compound	space group	case	theory	remark	result
C38H30S2	P-1	-	r2SCAN+rVV10	-	electron density-of-states effective mass 10 m0; conduction band effective density of states Nc at 300 K 8.1e+20 cm⁻³; energy offset of the second conduction band from the first 2.02 eV; hole effective mass mh* 1.7 m0; valence band DOS mass 3.4 m0; effective density of states for holes at T = 300 K 1.5e+20 cm⁻³
barium gallium oxide (BaGa4O7)	P6_3/m	-	HSE06	-	computed VBM–CBM gap 4.9 eV
CuRuO5As	P-1	-	HSE06	-	largest absolute integrated magnetization in any Cu atomic sphere 0.65 μB; largest absolute integrated magnetization in any Ru atomic sphere 0.54 μB; largest absolute integrated magnetization in any O atomic sphere 0.15 μB
Hf3Ru4Ga	R-3m	-	r2SCAN	-	compression modulus 212 GPa
intermetallic Ba8Au2Ga	Cm	-	r2SCAN	-	ωp 1.13 eV; root-mean-square Fermi velocity 1.62 ×10⁵ m/s; ρ·λ 67.2 ×10⁻¹⁶ Ω m²; lowest Drude plasma frequency 1.02 eV; maximum plasma frequency 1.26 eV; resistivity–mean free path product along the best axis 56.2 ×10⁻¹⁶ Ω m²
intermetallic LaCuZn4	P-6m2	-	r2SCAN	-	abs. cross section per particle volume (small sphere in water, 400–700 nm) 16 μm²/μm³; abs. cross section per particle volume (small sphere in water, 700–1350 nm) 5.6 μm²/μm³
Na3LiCuTeO6	C2	-	HSE06	-	computed direct band gap 3.92 eV; computed band-gap energy (incl. SOC) 3.83 eV
intermetallic La6Au2Zn	Immm	-	r2SCAN	-	E_f -0.4 eV per atom
cadmium gallium bismuth sulfide (CdGa4Bi4S)	R3m	-	HSE06	-	computed band-gap energy (incl. SOC) 0.05 eV
vanadium platinum silicide (V12PtSi3)	Pmmm	-	r2SCAN	-	elastic shear modulus 106 GPa; Young's modulus (Y) 274 GPa; Poisson's ratio 0.29; crystallographic density Dx 7.10 g/cm³; bulk modulus B 215 GPa; elastic anisotropy index Aᵁ 0.04
Sr2GaTaO6	C2/m	-	r2SCAN	-	Ga 4s orbital occupancy per atom 0.5; gallium 4s band centre (filled states only, valence band top at zero) -6.21 eV; Ga 4p orbital occupancy per atom 0.7; gallium 4p band centre (filled states only, valence band top at zero) -3.95 eV; Ta 5d orbital occupancy per atom 2.4; tantalum 5d band centre (filled states only, valence band top at zero) -3.57 eV
Ti2CAs	R3m	-	r2SCAN	-	Ti 3d projected DOS at the Fermi level (states/eV per Ti atom) 0.91; C 2p projected DOS at the Fermi level (states/eV per C atom) 0.11; As 4s projected DOS at the Fermi level (states/eV per As atom) 0.013; As 4p projected DOS at the Fermi level (states/eV per As atom) 0.53
intermetallic Pd4GaBi	Pmna	-	r2SCAN	-	intensity reflection coefficient at 450 nm 54 %; intensity reflection coefficient at 550 nm 58 %; intensity reflection coefficient at 633 nm 59 %; intensity reflection coefficient at 650 nm 60 %
iron nickel phosphide (FeNiP)	P-62m	-	r2SCAN	-	net magnetization 0.0 μB/atom
Mg2Pt3Sb	R-3m	-	r2SCAN	-	electric field gradient Vzz at Mg -0.93 ×10²¹ V/m²; asymmetry parameter of the electric field gradient at Mg 0.00; magnitude of the Mg quadrupole coupling constant 4.46 MHz; highest Mg NQR frequency 1.34 MHz; electric field gradient Vzz at Sb -6.26 ×10²¹ V/m²; asymmetry parameter of the electric field gradient at Sb 0.00
K6BaBr8	Fm-3m	-	r2SCAN+rVV10	-	E_f -2.1 eV per atom
CsLiDy2S4	Cmcm	-	r2SCAN+rVV10	-	minimum Li–S interatomic distance 2.34 angstrom; minimum Dy–S interatomic distance 2.71 angstrom; minimum Cs–S interatomic distance 3.35 angstrom
TmAcW2N6	C2/c	-	HSE06	4f levels left out	computed VBM–CBM gap 3.3 eV
Pd4Pt4Ga	I4/mmm	-	r2SCAN	-	Ga 4p orbital occupancy per atom 2.1; occupied Ga 4p band center relative to the Fermi level -4.21 eV
intermetallic Mg4Pd2In5	P2/m	-	r2SCAN	-	average Bader charge of Mg 1.55 e; average Bader charge of Pd -1.73 e; average Bader charge of In -0.55 e
intermetallic Gd5Ir2	C2/c	Mössbauer hyperfine parameters of 193Ir	r2SCAN	-	isomeric shift of iridium referred to Ir metal 2.80 mm/s
C13H11BrN2O	P-1	-	r2SCAN+rVV10	-	minimum H–O interatomic distance 1.02 angstrom; minimum C–H interatomic distance 1.08 angstrom; minimum C–N interatomic distance 1.28 angstrom; minimum C–O interatomic distance 1.34 angstrom; shortest C–C distance 1.38 angstrom; minimum C–Br interatomic distance 1.90 angstrom
calcium uranium phosphide (CaUP2)	R-3m	-	r2SCAN	-	reflectance trough wavelength 540 nm; reflectivity at the dip wavelength 33 %
intermetallic Fe3Al	I4/mmm	-	r2SCAN	-	lightness (L*) 78; CIE a* 2; CIELAB yellow-blue coordinate b* 2; CIE 1976 a,b chroma 3